First-principles data

[ωB97X-D3(BJ)] insertion reaction SiH(CH₃)₃ + SiHCl → CH₃SiH(CH₃)SiHClCH₃ in the gas phase: reaction entropy change ΔS at 298 K and a pressure of 1 bar = -153.1 J/(mol K), ZPE correction to ΔH_rxn = 10.5 kJ/mol
[r2SCAN+rVV10] Y_Hf at the 180° domain wall on (010) in polar orthorhombic HfO₂ (space group Pca2_1), tetragonal pattern preserved, polar layers aligned, ε = -2% biaxial ⊥ polar axis, q = -1, site (0, 0, 0) in the non-polar parent cell, 52 Å² of wall per defect (remark: not checked against measurements; uncorrected for its images' field, which can attract the wall): absolute energy difference between the two domains = 0.000 eV
[PBEsol ΔSCF on r2SCAN+rVV10 geometries] clean CoSi₂(111) with the surface stacking sequence Si/Co/Si, surface Si atom (bonded to Co, and to 2 Cl and P of the adsorbate; 1.1 Å above the adsorbate-free surface's top heavy atom) beside reacted PCl3 (split into P (on Co and Si), 2 × Cl (on Si) and Cl (on Co and Si)), surface coverage 0.91 nm⁻² (remark: its lab check passed, but had no case like this; other products may be lower): Si 2p3/2 core-level binding energy (CLBE, Fermi-level reference, aligned to one measured peak) = 100.77 eV, Si 2p3/2 chemical shift referenced to the substrate's own Si 2p3/2 line = 1.19 eV
[transition-state theory on r2SCAN+rVV10] otherwise hydrogen-terminated Ge(001) 2x1 surface, reaction F* + H* → HF(g) (recombinative desorption) at neighbouring atoms of two dimers in one row (Ge-F and Sn-H), 2.56 nm² surface cell (remark: this method missed its lab check on barriers): log10 of k in 1/s for the activated step at a temperature of 300 °C = -0.5, log10 of k in 1/s for the activated step at a temperature of 400 °C = 1.5, log10 of k in 1/s for the activated step at a temperature of 500 °C = 3.0
[transition-state theory on HSE06-D3(BJ)//r2SCAN+rVV10] Ge(100)-(2×1):H with one H per dimer atom, etch step (*Ge)2(*GeH)Ge• + CH3F(g) → (*Ge)2(*GeH)GeF + CH3(g) (the dangling bond taking F from CH3F), 1.28 nm² surface cell (remark: this method missed its lab check on barriers; semilocal DFT tends to lower or remove radicals' barriers): log10 of the reaction rate per free site in s⁻¹ from the gas phase at 1 Torr and 25 °C = -13.4, log10 of the reaction rate per free site in s⁻¹ from the gas phase at 1 Torr and 250 °C = -5.8, log10 of the reaction rate per free site in s⁻¹ from the gas phase at 1 Torr and 600 °C = -1.5, log10 k (k in s⁻¹, reaction from the adsorbed state, 25 °C) = -7.1, log10 k (k in s⁻¹, reaction from the adsorbed state, 250 °C) = 1.5
[r2SCAN+rVV10] clean InP(110) surface, reaction Te(C2H5)2(g) → TeC2H5* + C2H5* (dissociative adsorption; TeC2H5 goes to the In atom and C2H5 to the P atom) at two bonded surface atoms (bare In and bare P), 1.47 nm² supercell: ZPVE correction to ΔE‡ referenced to the adsorbed reactants = -0.06 eV, zero-point energy of the transition state relative to that of the isolated reactants = -0.04 eV, ZPE(adsorbed pre-reaction complex) − ZPE(separated reactants) = 0.02 eV, ΔZPE_rxn (separated reactants → product) = 0.02 eV
[optB86b-vdW on r2SCAN geometries] AlRu (space group Pm3̄m), vacancy-assisted K migration, Ru-site species + V_Ru pair, chemical-potential range cut off by elemental precipitation or spontaneous vacancies, stability against other compounds not imposed (remark: the same calculation in r2SCAN missed its lab check; may not be converged with the cell's size; an upper bound; diffusion in real samples may be far faster): Q with thermal equilibrium vacancies (Ru-rich limit) = 3.45 eV, Q with thermal equilibrium vacancies (Al-rich limit) = 2.19 eV
[GGA-PBEsol] hydroxylated α-cristobalite SiO₂(101) (single silanols, 4.9 OH/nm²), band of the Si-O stretch of O bonded to Ru and Si (one mode per cell) at the reacting site after the step O-H* + RuCpEt(CO)2 → O-Ru(C5H5)(CO)2* + C2H6, cell area 1.6 nm² (remark: not checked against measurements; the product may have lower forms): infrared band strength per cell for out-of-plane polarisation = 330 km/mol
[r²SCAN] Mo interstitial in a-Ge₂As₃Se₅, charge state +1, averaged over cells (remark: not checked against measurements; a learned potential made the glass; the guest binds to a flaw of the glass in some cells): diffusion barrier for 10 Å of travel starting at the global-minimum site = 2.01 eV
[r²SCAN] an extra H atom in amorphous Ru72B28, in one cell, at the most stable site, with nearby atoms Ru 1.81, Ru 1.88, Ru 1.93, Ru 2.16 Å away, without zero-point energy (remark: this method missed its lab check on diffusion barriers; a learned potential made the glass): dissolution energy per atom from gaseous H₂ at the most stable site = 0.00 eV
[HSE] OZn, Si-Cu pair (Si_Zn–Cu_Zn), lowest-energy configuration for each charge state (remark: a doubtful electronic state; not checked against measurements): change in defect formation energy at -1.5% volumetric strain under hydrostatic deformation, charge state +2, Fermi level at the VBM = 17 meV, change in defect formation energy at +1.5% volumetric strain under hydrostatic deformation, charge state +2, Fermi level at the VBM = -23 meV, strain-induced shift in formation energy under +2% in-plane biaxial strain on (001), q = +2, EF = E_VBM = -195 meV, formation energy at -1% strain under [100] uniaxial stress relative to the unstrained crystal, charge state +2, energetically most favourable orientation, Fermi level at the valence band maximum = 46 meV, formation energy at +1% strain under [100] uniaxial stress relative to the unstrained crystal, charge state +2, energetically most favourable orientation, Fermi level at the valence band maximum = 2 meV
[transition-state theory on r2SCAN+rVV10] otherwise clean Si(001)-2×1, with one Ge atom just under the site, reaction SiH3* → SiH2* + H* (decomposition of an adsorbed fragment; the group's H moves to a surface Si atom that is three or more bonds from its site) at the two atoms of one dimer (Si-SiH3 and Si-H), 2.36 nm² cell (remark: this method missed its lab check on barriers; a bare dimer is flat rather than buckled in some state; a spin crossing wasn't calculated; a structure isn't fully relaxed): log10 of k in 1/s for the activated step at a temperature of 400 °C = 6.4, log10 of k in 1/s for the activated step at a temperature of 600 °C = 7.8, log10 of k in 1/s for the activated step at a temperature of 800 °C = 8.7, log10 of k in 1/s for the activated step at a temperature of 1000 °C = 9.3
[HSE06-D3(BJ)] (101̄0) surface of β-Si₃N₄ bearing 4.5 NH₂ and 4.5 NH per square nanometer, band of the rock of NH2 bonded to Si (2 modes per cell) at the reacting site before the step N-H* + SiMe3(NMe2) → N-SiMe3* + HNMe2, cell area 1.3 nm² (remark: not checked against measurements): infrared band strength per cell for out-of-plane polarisation = 0.2 km/mol
[ωB97X-D3(BJ)] pre-reaction complex of the gas-phase oxidative addition RhCl(CO) + SiHCl₃ → RhH(SiCl₃)Cl(CO), 2S+1 = 3: molar entropy at 298 K and 1 bar referenced to the isolated reactants = -146.6 J/(mol K), r_Rh–Cl (extra reactant–reactant bond) = 2.75 Å, Mayer bond order of the additional Rh–Cl bond between the two reactants = 0.23, Hirshfeld charge of the first reactant fragment = -0.15 e, fragment spin population of reactant 1 = 1.87
[HSE06//r2SCAN+rVV10] initially bare tetragonal SrTiO3(001), TiO2-ended, after adsorbing 9.9 HF per nm², removal of one surface atom as H2O(g), 1.21 nm² cell (remark: not checked against measurements; a rebuilt layer, which a real surface needn't reach; an upper bound): ΔE_removal at the most favorable site found, with any ligands drawn from the surface = 0.43 eV
[HSE06-D3(BJ)//r2SCAN+rVV10] hydroxylated anatase-phase TiO₂ (001), terminal OH site density 4.7 per nm², reaction O-H* + SiH2Cl2 → O-SiH2Cl* + HCl (first ligand exchange), 1.28 nm² surface cell (remark: not checked against measurements; a more strongly bound state lies off this path): adsorption energy of the reactant before it reacts (negative values mean binding) = -0.57 eV